{"formula": "sodium bismuth sulfide", "sg": "Cm", "xc": "HSE06", "energy relative to the R3m order with 40% unlike pairs [meV/atom]": 74.56}
{"formula": "ZrTeFI", "sg": "P1", "xc": "vdW-DF3-opt1", "remark": "doubtful: it includes the strain energy of another functional's geometry", "energy relative to the R3m order with 40% unlike pairs [meV/atom]": 10.90}
{"formula": "Ge2SeTe", "sg": "Pm", "xc": "MACE-MPA-0 (machine-learned potential)", "remark": "doubtful: it includes the strain energy of another functional's geometry", "energy relative to the R3m order with 40% unlike pairs [meV/atom]": -6.690}